Computed values

1. Ta2NbSi2 [P4/mbm, #127]: r2SCAN+D3(BJ) average volume per atom 15.5 Å³ per atom